Relaxed structures from a DFT study of Te on O's site in In2O3 (Ia-3)

They can include metastable forms and reference structures, such as a clean host or a free molecule. Learned potentials proposed many of the starting structures, and made any amorphous part.

A periodic cell (In64O95Te, charge +2), relaxed in HSE06:
160
Lattice="-10.1395 0 10.1395 -10.1395 0 -10.1395 0 -10.1395 -10.1395" pbc="T T T"
In -10.478 -10.131 -17.741
O -8.933 -8.995 -16.781
O -11.698 -8.939 -16.32
In -10.14 -7.596 -15.561
In -7.6 -9.793 -15.216
O -13.649 -8.949 -14.098
O -9.026 -8.556 -14.026
O -11.272 -6.649 -14.022
O -6.281 -9.013 -13.634
In -14.859 -10.133 -12.682
In -9.808 -10.135 -12.711
In -12.697 -7.622 -12.68
In -7.612 -7.603 -12.672
In -4.772 -10.1 -12.621
In -10.539 -5.186 -12.609
O -11.335 -9.02 -11.716
O -8.949 -6.198 -11.687
O -11.24 -3.475 -11.351
O -8.584 -8.94 -11.272
O -14.103 -8.579 -11.329
O -3.953 -8.564 -11.32
O -6.194 -6.629 -11.33
O -11.742 -6.288 -11.221
In -10.127 -7.599 -10.503
In -12.687 -9.797 -10.17
In -2.536 -9.789 -10.116
In -7.607 -5.409 -10.129
In -12.682 -4.744 -10.096
In -15.21 -7.607 -9.791
In -5.069 -7.597 -9.791
In -10.141 -2.535 -9.78
O -16.753 -8.939 -9
O -6.628 -8.932 -9.034
O -11.288 -8.501 -8.988
O -13.655 -6.285 -9
O -3.504 -6.266 -9.026
O -8.577 -3.874 -9.028
O -11.702 -1.195 -9.026
O -1.109 -8.561 -8.93
O -9.022 -6.644 -8.942
O -14.109 -3.517 -8.922
O -14.001 -9.051 -8.564
O -3.87 -9.019 -8.564
O -16.408 -6.173 -8.573
O -6.263 -6.174 -8.575
O -11.344 -3.969 -8.565
O -8.931 -1.108 -8.567
In -10.327 -9.94 -7.844
In -5.41 -10.116 -7.6
In -17.721 -7.594 -7.593
In -12.705 -7.634 -7.584
In -7.568 -7.568 -7.596
In -2.539 -7.608 -7.596
In -14.871 -5.083 -7.591
In -9.8 -5.082 -7.605
In -4.736 -5.101 -7.587
In -12.688 -2.531 -7.603
In -7.593 -2.54 -7.602
O -8.909 -8.96 -6.66
O -11.34 -6.256 -6.641
O -1.199 -6.17 -6.638
O -16.453 -3.963 -6.63
O -6.262 -3.957 -6.634
O -14.035 -1.117 -6.631
O -16.313 -8.567 -6.252
O -6.181 -8.584 -6.257
O -3.952 -6.642 -6.256
O -9.025 -3.498 -6.284
O -11.267 -1.562 -6.283
O -11.654 -9.132 -6.209
O -14.094 -6.656 -6.25
O -18.727 -6.192 -6.205
O -8.58 -6.248 -6.182
O -13.673 -3.886 -6.183
O -3.513 -3.883 -6.194
O -6.575 -1.187 -6.181
In -10.129 -7.61 -5.414
In -5.064 -2.555 -5.406
In -15.222 -2.525 -5.419
In -7.609 -9.816 -5.071
In -12.678 -5.419 -5.074
In -2.543 -5.407 -5.061
In -7.606 -4.723 -5.076
In -12.679 -0.34 -5.081
In -17.726 -4.739 -5.049
In -10.143 -2.531 -4.753
In -15.238 -7.575 -4.71
In -5.072 -7.611 -4.725
O -6.637 -6.269 -3.965
O -11.699 -3.883 -3.99
O -8.576 -1.19 -3.998
O -13.692 -8.882 -3.913
O -9.015 -8.573 -3.887
O -11.264 -6.658 -3.887
O -16.783 -6.259 -3.942
O -16.328 -3.505 -3.875
O -6.171 -3.513 -3.874
O -14.116 -1.565 -3.877
O -1.671 -3.923 -3.763
O -4.004 -1.534 -3.846
O -6.27 -9.036 -3.507
O -14.019 -6.165 -3.499
O -3.881 -6.189 -3.501
O -8.942 -3.954 -3.529
O -11.344 -1.114 -3.531
O -19.014 -4.067 -3.403
In -10.472 -5.069 -2.567
In -12.674 -2.539 -2.57
In -7.615 -2.536 -2.567
In -9.763 -10.012 -2.453
In -12.686 -7.57 -2.511
In -7.585 -7.598 -2.542
In -15.545 -5.076 -2.516
In -5.426 -5.086 -2.542
In -17.605 -2.504 -2.459
In -2.697 -2.548 -2.442
O -8.946 -6.192 -1.584
O -14.014 -3.944 -1.58
O -6.279 -1.13 -1.583
O -11.338 -8.977 -1.529
O -3.911 -4 -1.502
O -16.374 -1.07 -1.499
O -9.033 -1.557 -1.262
O -6.178 -6.643 -1.196
O -11.26 -3.504 -1.248
O -19.19 -1.584 -1.21
O -8.543 -8.916 -1.072
O -11.694 -6.253 -1.132
O -16.739 -3.871 -1.083
O -6.649 -3.874 -1.132
O -13.629 -1.204 -1.126
O -3.564 -1.182 -1.064
In -10.148 -7.583 -0.334
In -5.096 -2.565 -0.329
In -15.188 -2.514 -0.337
In -12.693 -4.753 -0.056
In -7.566 -0.312 -0.069
In -7.593 -5.425 -0.033
In -17.737 -0.328 0.044
In -10.134 -2.534 0.256
O -8.577 -3.879 1.055
O -11.683 -1.164 1.107
O -8.995 -6.661 1.174
O -14.138 -3.548 1.167
O -16.295 -1.563 1.224
O -6.127 -1.53 1.171
O -8.876 -1.098 1.434
O -11.342 -3.986 1.462
In -9.836 -5.155 2.41
In -12.777 -2.584 2.397
In -7.497 -2.553 2.39
In -15.53 0.001 2.553
O -13.895 -1.123 3.538
O -9.076 -3.476 3.662
Te -10.444 -2.091 3.858
O -6.685 -1.217 3.926
In -12.794 -0.247 5.178
In -10.164 -2.529 6.399
O -8.497 -1.151 6.375
O -11.472 -0.968 6.797

A periodic cell (In64O95Te), relaxed in HSE06:
160
Lattice="-10.1395 0 10.1395 -10.1395 0 -10.1395 0 -10.1395 -10.1395" pbc="T T T"
O -8.974 -9.148 -16.812
O -11.812 -9.023 -16.38
In -10.422 -7.849 -15.416
In -7.62 -9.837 -15.237
O -13.623 -8.94 -14.089
O -9.097 -8.688 -13.976
O -11.338 -6.648 -13.969
O -6.306 -9.034 -13.676
In -14.851 -10.131 -12.668
In -4.747 -10.128 -12.69
In -7.606 -7.597 -12.685
In -10.479 -5.058 -12.683
In -12.706 -7.591 -12.631
O -11.336 -9.032 -11.687
O -8.952 -6.179 -11.729
O -14.086 -8.579 -11.33
O -3.97 -8.572 -11.346
O -6.203 -6.642 -11.275
O -11.265 -3.5 -11.343
O -8.564 -8.928 -11.249
O -11.702 -6.256 -11.241
In -10.14 -7.605 -10.485
In -2.549 -9.796 -10.157
In -12.656 -9.8 -10.127
In -7.605 -5.42 -10.132
In -12.678 -4.721 -10.143
In -15.156 -7.576 -9.82
In -5.086 -7.608 -9.789
In -10.147 -2.557 -9.801
O -16.681 -9.013 -9.141
O -6.644 -8.937 -9.009
O -1.133 -8.589 -8.959
O -9.031 -6.638 -8.95
O -13.623 -6.257 -9.014
O -3.526 -6.255 -9.045
O -8.58 -3.886 -9.033
O -11.721 -1.213 -9.048
O -11.245 -8.571 -8.933
O -14.101 -3.508 -8.95
O -13.992 -9.028 -8.577
O -3.887 -9.021 -8.592
O -16.381 -6.208 -8.622
O -11.334 -3.964 -8.583
O -8.943 -1.149 -8.592
O -6.277 -6.183 -8.548
In -17.716 -7.829 -7.831
In -10.484 -10.131 -7.596
In -5.415 -10.113 -7.599
In -12.676 -7.601 -7.594
In -7.612 -7.601 -7.598
In -2.569 -7.594 -7.644
In -14.884 -5.071 -7.6
In -9.802 -5.081 -7.609
In -4.738 -5.073 -7.599
In -12.669 -2.553 -7.619
In -7.608 -2.558 -7.6
In -10.51 -0.052 -7.645
O -16.33 -3.803 -6.668
O -13.989 -1.093 -6.665
O -8.949 -9.027 -6.625
O -11.341 -6.181 -6.632
O -1.269 -6.225 -6.643
O -6.271 -3.975 -6.626
O -16.274 -8.68 -6.316
O -6.19 -8.559 -6.257
O -14.114 -6.623 -6.264
O -3.985 -6.64 -6.269
O -9.032 -3.524 -6.272
O -11.26 -1.593 -6.266
O -11.713 -8.93 -6.173
O -8.584 -6.27 -6.188
O -13.617 -3.873 -6.188
O -3.511 -3.876 -6.177
O -6.636 -1.245 -6.186
Te -18.46 -6.351 -5.798
In -10.139 -7.601 -5.41
In -15.119 -2.464 -5.444
In -5.079 -2.549 -5.405
In -7.597 -9.78 -5.06
In -12.667 -5.411 -5.063
In -2.558 -5.413 -5.073
In -7.609 -4.74 -5.071
In -12.678 -0.383 -5.05
In -17.646 -4.126 -4.951
In -15.24 -7.59 -4.741
In -5.071 -7.602 -4.72
In -10.129 -2.549 -4.731
O -13.677 -8.93 -3.963
O -6.646 -6.271 -3.959
O -1.555 -3.876 -3.961
O -8.563 -1.24 -3.964
O -9.016 -8.555 -3.87
O -11.235 -6.638 -3.872
O -11.699 -3.872 -3.945
O -6.182 -3.517 -3.869
O -3.962 -1.563 -3.876
O -14.056 -1.548 -3.863
O -16.64 -6.233 -3.798
O -16.2 -3.318 -3.769
O -6.249 -9.024 -3.491
O -13.955 -6.16 -3.494
O -3.896 -6.178 -3.5
O -8.939 -3.972 -3.507
O -11.322 -1.125 -3.5
O -19.101 -3.794 -3.393
In -9.799 -10.106 -2.537
In -12.683 -7.597 -2.545
In -7.599 -7.601 -2.529
In -15.503 -5.082 -2.467
In -10.477 -5.074 -2.538
In -5.423 -5.068 -2.537
In -12.652 -2.536 -2.52
In -7.6 -2.545 -2.543
In -2.547 -2.533 -2.538
In -9.796 -0.04 -2.498
In -17.736 -2.459 -2.421
O -11.348 -9.014 -1.579
O -8.939 -6.179 -1.573
O -3.879 -3.953 -1.57
O -6.266 -1.111 -1.579
O -13.994 -3.941 -1.542
O -16.38 -1.083 -1.521
O -6.173 -6.634 -1.209
O -11.241 -3.504 -1.183
O -9.01 -1.574 -1.194
O -19.197 -1.531 -1.173
O -8.575 -8.941 -1.105
O -11.707 -6.258 -1.113
O -16.754 -3.863 -1.084
O -6.638 -3.868 -1.105
O -13.631 -1.192 -1.11
O -3.512 -1.191 -1.126
In -10.159 -7.607 -0.367
In -5.067 -2.53 -0.35
In -15.185 -2.528 -0.32
In -7.603 -5.413 -0.004
In -12.671 -4.727 0.003
In -17.76 -0.371 -0.002
In -7.591 -0.318 -0.019
In -10.135 -2.519 0.341
O -9.019 -6.678 1.147
O -8.586 -3.87 1.12
O -11.701 -1.204 1.123
O -14.081 -3.504 1.211
O -16.323 -1.593 1.209
O -6.17 -1.53 1.174
O -8.947 -1.074 1.53
O -11.34 -3.949 1.569
In -9.849 -5.057 2.495
In -7.596 -2.462 2.485
In -15.505 -0.055 2.524
In -12.673 -2.536 2.551
O -14.007 -1.137 3.512
O -9.005 -3.256 3.889
O -11.289 -1.532 3.884
O -6.613 -1.158 3.966
In -12.703 -0.319 5.069
In -10.178 -2.45 5.447
O -8.55 -1.153 6.223
O -11.355 -1.08 6.65

A periodic cell (In64O95Te, charge +2), relaxed in DD-r2SCAN (23.2% exact exchange):
160
Lattice="-10.079 0 10.079 -10.079 0 -10.079 0 -10.079 -10.079" pbc="T T T"
In -10.416 -10.073 -17.64
O -8.878 -8.951 -16.685
O -11.629 -8.887 -16.224
In -10.079 -7.555 -15.472
In -7.555 -9.738 -15.127
O -13.567 -8.896 -14.02
O -8.975 -8.508 -13.943
O -11.203 -6.618 -13.94
O -6.247 -8.963 -13.555
In -14.769 -10.073 -12.608
In -9.75 -10.077 -12.637
In -12.623 -7.58 -12.606
In -7.568 -7.559 -12.599
In -4.746 -10.039 -12.548
In -10.473 -5.168 -12.541
O -11.269 -8.972 -11.647
O -8.894 -6.165 -11.616
O -14.021 -8.529 -11.265
O -3.933 -8.512 -11.256
O -6.153 -6.592 -11.268
O -11.163 -3.448 -11.308
O -8.532 -8.888 -11.205
O -11.672 -6.254 -11.154
In -10.066 -7.559 -10.438
In -12.61 -9.74 -10.107
In -2.522 -9.733 -10.061
In -7.561 -5.377 -10.073
In -12.607 -4.72 -10.042
In -15.119 -7.564 -9.735
In -5.039 -7.552 -9.734
In -10.081 -2.522 -9.731
O -16.653 -8.887 -8.951
O -6.592 -8.877 -8.984
O -13.572 -6.252 -8.952
O -3.482 -6.232 -8.977
O -8.527 -3.85 -8.982
O -11.633 -1.191 -8.98
O -11.218 -8.456 -8.931
O -1.1 -8.511 -8.877
O -8.972 -6.606 -8.888
O -14.028 -3.497 -8.87
O -13.916 -9.002 -8.515
O -3.846 -8.968 -8.516
O -16.311 -6.136 -8.524
O -6.227 -6.135 -8.527
O -11.278 -3.948 -8.526
O -8.878 -1.101 -8.528
In -10.268 -9.896 -7.789
In -5.378 -10.057 -7.557
In -2.525 -7.564 -7.553
In -7.524 -7.524 -7.552
In -9.744 -5.052 -7.564
In -12.612 -2.517 -7.563
In -7.55 -2.526 -7.562
In -17.615 -7.552 -7.549
In -12.627 -7.592 -7.541
In -14.782 -5.056 -7.548
In -4.708 -5.07 -7.545
O -8.854 -8.912 -6.622
O -11.275 -6.213 -6.607
O -1.195 -6.131 -6.599
O -16.353 -3.945 -6.594
O -6.229 -3.937 -6.599
O -13.949 -1.109 -6.596
O -8.975 -3.478 -6.253
O -11.196 -1.556 -6.252
O -11.586 -9.072 -6.172
O -16.212 -8.519 -6.219
O -6.142 -8.534 -6.223
O -14.011 -6.618 -6.217
O -3.932 -6.603 -6.223
O -18.615 -6.165 -6.168
O -3.493 -3.858 -6.156
O -8.53 -6.214 -6.146
O -13.588 -3.861 -6.148
O -6.54 -1.185 -6.145
In -10.07 -7.564 -5.387
In -15.129 -2.512 -5.391
In -5.036 -2.542 -5.378
In -12.604 -0.34 -5.054
In -7.566 -9.76 -5.043
In -12.601 -5.386 -5.047
In -2.528 -5.375 -5.032
In -17.627 -4.707 -5.023
In -7.561 -4.697 -5.049
In -5.042 -7.568 -4.699
In -15.15 -7.528 -4.685
In -10.083 -2.518 -4.728
O -11.63 -3.859 -3.97
O -8.525 -1.188 -3.978
O -13.612 -8.825 -3.894
O -8.963 -8.517 -3.865
O -11.195 -6.62 -3.865
O -16.687 -6.222 -3.925
O -6.598 -6.235 -3.947
O -16.224 -3.486 -3.855
O -6.131 -3.494 -3.851
O -14.035 -1.558 -3.854
O -3.99 -1.524 -3.826
O -1.665 -3.904 -3.743
O -6.234 -8.986 -3.487
O -3.856 -6.152 -3.481
O -13.934 -6.124 -3.482
O -8.887 -3.935 -3.511
O -11.278 -1.106 -3.513
O -18.894 -4.051 -3.377
In -10.409 -5.04 -2.553
In -12.599 -2.525 -2.556
In -7.57 -2.524 -2.554
In -7.539 -7.553 -2.529
In -12.613 -7.523 -2.497
In -5.396 -5.059 -2.529
In -15.453 -5.046 -2.505
In -17.488 -2.487 -2.452
In -9.709 -9.941 -2.445
In -2.697 -2.537 -2.438
O -8.89 -6.153 -1.576
O -13.929 -3.922 -1.573
O -6.244 -1.125 -1.578
O -11.275 -8.921 -1.521
O -3.888 -3.984 -1.493
O -16.276 -1.059 -1.488
O -8.982 -1.55 -1.256
O -6.138 -6.606 -1.192
O -11.189 -3.483 -1.242
O -19.089 -1.582 -1.226
O -8.493 -8.862 -1.065
O -11.625 -6.216 -1.124
O -6.612 -3.851 -1.123
O -16.638 -3.845 -1.075
O -13.544 -1.2 -1.116
O -3.545 -1.18 -1.058
In -10.089 -7.536 -0.332
In -5.068 -2.551 -0.328
In -15.094 -2.5 -0.333
In -12.618 -4.723 -0.055
In -7.521 -0.312 -0.069
In -7.548 -5.395 -0.031
In -17.631 -0.326 0.039
In -10.073 -2.522 0.257
O -8.526 -3.858 1.052
O -11.611 -1.163 1.103
O -8.943 -6.625 1.168
O -14.051 -3.526 1.164
O -16.196 -1.556 1.216
O -6.089 -1.52 1.164
O -8.821 -1.096 1.429
O -11.275 -3.965 1.457
In -9.776 -5.125 2.399
In -12.691 -2.569 2.39
In -7.454 -2.54 2.378
In -15.436 -0.003 2.537
O -13.811 -1.114 3.515
O -9.014 -3.464 3.655
Te -10.374 -2.088 3.882
O -6.645 -1.214 3.904
In -12.719 -0.244 5.145
O -8.441 -1.142 6.335
In -10.105 -2.512 6.436
O -11.416 -0.952 6.761

A periodic cell (In64O95Te), relaxed in DD-r2SCAN (23.2% exact exchange):
160
Lattice="-10.079 0 10.079 -10.079 0 -10.079 0 -10.079 -10.079" pbc="T T T"
O -8.921 -9.108 -16.713
O -11.749 -8.971 -16.291
In -10.366 -7.812 -15.325
In -7.574 -9.779 -15.146
O -13.539 -8.885 -14.011
O -9.047 -8.637 -13.89
O -11.269 -6.611 -13.888
O -6.272 -8.972 -13.596
In -14.762 -10.072 -12.594
In -4.722 -10.065 -12.618
In -12.632 -7.547 -12.557
In -7.564 -7.546 -12.614
In -10.417 -5.03 -12.612
O -8.899 -6.139 -11.661
O -11.271 -8.981 -11.62
O -14.006 -8.529 -11.265
O -3.95 -8.521 -11.284
O -11.197 -3.481 -11.281
O -8.512 -8.873 -11.181
O -6.166 -6.603 -11.213
O -11.632 -6.222 -11.173
In -10.079 -7.561 -10.424
In -12.581 -9.742 -10.067
In -2.536 -9.74 -10.102
In -7.561 -5.388 -10.074
In -12.604 -4.695 -10.086
In -15.068 -7.534 -9.762
In -5.058 -7.565 -9.735
In -10.088 -2.545 -9.748
O -16.581 -8.961 -9.092
O -6.606 -8.884 -8.96
O -13.542 -6.223 -8.965
O -3.508 -6.221 -8.999
O -8.531 -3.862 -8.984
O -11.655 -1.211 -9.002
O -11.176 -8.52 -8.879
O -1.125 -8.54 -8.909
O -8.98 -6.6 -8.897
O -14.023 -3.49 -8.897
O -16.288 -6.173 -8.569
O -13.906 -8.978 -8.526
O -3.864 -8.974 -8.546
O -6.243 -6.144 -8.5
O -11.27 -3.946 -8.535
O -8.892 -1.142 -8.544
In -17.616 -7.788 -7.787
In -10.421 -10.073 -7.552
In -5.383 -10.056 -7.556
In -7.568 -7.557 -7.554
In -2.557 -7.551 -7.604
In -9.745 -5.052 -7.566
In -14.799 -5.042 -7.556
In -4.711 -5.043 -7.557
In -12.596 -2.54 -7.577
In -7.565 -2.544 -7.557
In -10.452 -0.055 -7.606
In -12.6 -7.557 -7.55
O -8.893 -8.977 -6.587
O -1.271 -6.185 -6.612
O -11.276 -6.143 -6.594
O -6.237 -3.954 -6.589
O -16.234 -3.788 -6.622
O -13.905 -1.086 -6.628
O -16.175 -8.627 -6.283
O -6.15 -8.51 -6.224
O -14.033 -6.584 -6.23
O -3.966 -6.603 -6.238
O -8.533 -6.236 -6.15
O -13.535 -3.849 -6.15
O -8.982 -3.503 -6.239
O -11.192 -1.587 -6.234
O -11.642 -8.876 -6.135
O -3.491 -3.852 -6.14
O -6.598 -1.239 -6.148
Te -18.365 -6.316 -5.771
In -10.078 -7.557 -5.378
In -15.03 -2.451 -5.409
In -5.049 -2.535 -5.374
In -7.552 -9.724 -5.032
In -12.59 -5.378 -5.036
In -2.545 -5.382 -5.046
In -7.564 -4.714 -5.042
In -12.604 -0.383 -5.024
In -17.528 -4.124 -4.908
In -5.041 -7.559 -4.695
In -15.153 -7.538 -4.716
In -10.069 -2.534 -4.706
O -13.598 -8.874 -3.947
O -6.607 -6.238 -3.939
O -1.547 -3.853 -3.944
O -11.629 -3.846 -3.925
O -3.943 -1.553 -3.853
O -8.511 -1.235 -3.943
O -8.966 -8.506 -3.846
O -11.166 -6.6 -3.849
O -16.539 -6.175 -3.777
O -6.143 -3.498 -3.846
O -13.973 -1.538 -3.838
O -16.096 -3.293 -3.738
O -6.214 -8.974 -3.472
O -13.87 -6.119 -3.474
O -3.872 -6.141 -3.481
O -8.884 -3.951 -3.488
O -11.255 -1.115 -3.482
O -18.982 -3.776 -3.371
In -9.743 -10.048 -2.524
In -12.608 -7.553 -2.534
In -7.554 -7.558 -2.515
In -10.414 -5.044 -2.524
In -5.392 -5.04 -2.523
In -12.574 -2.52 -2.506
In -7.555 -2.532 -2.529
In -2.533 -2.519 -2.527
In -9.737 -0.042 -2.481
In -15.404 -5.047 -2.448
In -17.629 -2.444 -2.407
O -11.284 -8.964 -1.575
O -8.884 -6.141 -1.567
O -3.855 -3.934 -1.564
O -6.232 -1.102 -1.573
O -13.905 -3.917 -1.532
O -16.284 -1.073 -1.512
O -6.134 -6.597 -1.205
O -11.169 -3.484 -1.18
O -8.958 -1.568 -1.188
O -19.088 -1.523 -1.171
O -8.525 -8.887 -1.097
O -11.639 -6.224 -1.107
O -16.653 -3.837 -1.071
O -6.6 -3.845 -1.097
O -13.548 -1.187 -1.102
O -3.493 -1.187 -1.121
In -10.1 -7.563 -0.368
In -5.038 -2.515 -0.351
In -15.093 -2.511 -0.317
In -7.56 -5.382 -0.004
In -12.594 -4.7 0.002
In -17.656 -0.37 -0.003
In -7.546 -0.317 -0.019
In -10.074 -2.504 0.339
O -8.97 -6.639 1.138
O -8.535 -3.847 1.111
O -11.632 -1.199 1.113
O -14 -3.482 1.205
O -16.226 -1.585 1.203
O -6.131 -1.525 1.168
O -8.891 -1.067 1.522
O -11.277 -3.926 1.557
In -9.796 -5.025 2.479
In -12.598 -2.521 2.535
In -7.55 -2.454 2.474
In -15.413 -0.056 2.506
O -13.921 -1.129 3.489
O -8.95 -3.247 3.865
O -11.218 -1.525 3.858
O -6.573 -1.156 3.944
In -12.627 -0.317 5.038
In -10.113 -2.441 5.411
O -8.499 -1.15 6.181
O -11.29 -1.074 6.608

A periodic cell (In64O95Te, charge +2), relaxed in r2SCAN:
160
Lattice="-10.1569 0 10.1569 -10.1569 0 -10.1569 0 -10.1569 -10.1569" pbc="T T T"
In -10.497 -10.15 -17.774
O -8.948 -9.015 -16.814
O -11.72 -8.956 -16.349
In -10.156 -7.611 -15.591
In -7.613 -9.812 -15.244
O -13.671 -8.966 -14.127
O -9.041 -8.572 -14.052
O -11.29 -6.667 -14.048
O -6.292 -9.032 -13.658
In -14.884 -10.152 -12.706
In -9.825 -10.154 -12.736
In -12.72 -7.637 -12.704
In -7.625 -7.617 -12.697
In -4.779 -10.119 -12.646
In -10.556 -5.203 -12.633
O -11.355 -9.039 -11.739
O -8.963 -6.213 -11.707
O -14.129 -8.593 -11.352
O -6.203 -6.645 -11.353
O -11.256 -3.48 -11.38
O -8.597 -8.958 -11.294
O -3.96 -8.578 -11.342
O -11.765 -6.303 -11.24
In -10.144 -7.616 -10.521
In -12.71 -9.814 -10.189
In -2.541 -9.807 -10.137
In -7.62 -5.42 -10.149
In -12.704 -4.755 -10.116
In -15.237 -7.622 -9.809
In -5.078 -7.611 -9.809
In -10.159 -2.542 -9.799
O -6.643 -8.948 -9.052
O -16.785 -8.956 -9.017
O -11.313 -8.514 -9.005
O -9.039 -6.66 -8.958
O -13.677 -6.299 -9.018
O -3.507 -6.279 -9.045
O -8.591 -3.882 -9.047
O -11.725 -1.199 -9.046
O -1.109 -8.575 -8.946
O -14.135 -3.523 -8.939
O -14.027 -9.07 -8.581
O -3.877 -9.037 -8.58
O -16.436 -6.184 -8.589
O -6.274 -6.184 -8.591
O -11.365 -3.977 -8.583
O -8.948 -1.112 -8.585
In -10.346 -9.962 -7.862
In -5.421 -10.135 -7.616
In -12.729 -7.651 -7.597
In -17.751 -7.608 -7.607
In -7.581 -7.582 -7.61
In -2.543 -7.622 -7.611
In -14.897 -5.094 -7.606
In -9.818 -5.092 -7.621
In -4.743 -5.111 -7.603
In -12.71 -2.536 -7.619
In -7.607 -2.546 -7.618
O -8.924 -8.98 -6.676
O -11.362 -6.266 -6.658
O -1.202 -6.179 -6.652
O -6.274 -3.967 -6.65
O -16.479 -3.973 -6.645
O -14.059 -1.118 -6.647
O -16.34 -8.583 -6.266
O -6.192 -8.599 -6.27
O -14.12 -6.67 -6.263
O -3.96 -6.657 -6.269
O -9.043 -3.505 -6.298
O -11.285 -1.568 -6.297
O -11.675 -9.144 -6.224
O -8.595 -6.262 -6.193
O -18.758 -6.208 -6.217
O -13.694 -3.892 -6.194
O -3.515 -3.89 -6.206
O -6.591 -1.193 -6.192
In -10.148 -7.625 -5.427
In -5.072 -2.562 -5.42
In -15.249 -2.53 -5.432
In -7.624 -9.835 -5.082
In -12.699 -5.429 -5.086
In -2.547 -5.418 -5.072
In -17.763 -4.742 -5.06
In -7.62 -4.733 -5.088
In -12.702 -0.342 -5.092
In -10.161 -2.538 -4.764
In -15.266 -7.589 -4.719
In -5.081 -7.626 -4.735
O -16.816 -6.27 -3.953
O -6.651 -6.283 -3.976
O -11.721 -3.891 -4
O -8.59 -1.196 -4.008
O -13.713 -8.899 -3.924
O -9.032 -8.587 -3.895
O -11.283 -6.673 -3.896
O -16.353 -3.511 -3.885
O -6.18 -3.52 -3.882
O -14.142 -1.57 -3.886
O -4.014 -1.54 -3.857
O -1.676 -3.935 -3.772
O -6.282 -9.054 -3.513
O -14.043 -6.176 -3.507
O -3.887 -6.2 -3.507
O -8.957 -3.964 -3.537
O -11.364 -1.117 -3.538
O -19.039 -4.084 -3.395
In -10.49 -5.08 -2.573
In -12.697 -2.545 -2.578
In -7.628 -2.543 -2.575
In -9.782 -10.026 -2.459
In -12.708 -7.584 -2.518
In -7.599 -7.613 -2.548
In -15.573 -5.086 -2.523
In -5.438 -5.097 -2.548
In -2.708 -2.556 -2.451
In -17.63 -2.509 -2.465
O -8.961 -6.203 -1.589
O -14.039 -3.951 -1.588
O -6.288 -1.137 -1.593
O -11.359 -8.991 -1.533
O -3.919 -4.014 -1.506
O -16.401 -1.069 -1.501
O -11.279 -3.51 -1.252
O -9.048 -1.563 -1.267
O -6.188 -6.658 -1.201
O -19.228 -1.591 -1.22
O -8.557 -8.93 -1.073
O -11.715 -6.264 -1.136
O -16.767 -3.878 -1.083
O -6.665 -3.882 -1.135
O -13.649 -1.208 -1.13
O -3.571 -1.187 -1.066
In -10.166 -7.595 -0.335
In -5.107 -2.573 -0.332
In -15.212 -2.518 -0.337
In -12.716 -4.76 -0.057
In -7.577 -0.316 -0.073
In -7.607 -5.436 -0.032
In -17.768 -0.33 0.042
In -10.152 -2.54 0.256
O -8.593 -3.888 1.06
O -11.703 -1.167 1.106
O -9.01 -6.675 1.176
O -14.161 -3.554 1.169
O -16.323 -1.569 1.224
O -6.138 -1.534 1.171
O -8.89 -1.103 1.435
O -11.362 -3.992 1.466
In -9.852 -5.16 2.418
In -12.792 -2.588 2.404
In -7.514 -2.559 2.397
In -15.558 -0.002 2.556
O -13.924 -1.125 3.539
O -9.082 -3.491 3.689
Te -10.46 -2.087 3.891
O -6.699 -1.221 3.931
In -12.812 -0.253 5.183
In -10.181 -2.537 6.448
O -8.506 -1.154 6.384
O -11.499 -0.965 6.82
